Simulation summary

Li3PS4 [I-42m, no. 121] was studied in DFT-r2SCAN, where its r2SCAN Boltzmann-transport lattice thermal conductivity κl along the best-conducting direction at 300 K equals 6.00 W/(m K) and its κL(isotopically pure)/κL(natural) − 1 (r2SCAN, 300 K) equals 1.0 %.